As1 In2 Sb1 (P-4m2) was studied in DFT-r2SCAN (remark: doubtful: it includes the strain energy of another functional's geometry), where its energy relative to the composition-weighted average of InAs and InSb in their F-43m forms equals 24.81 meV per atom.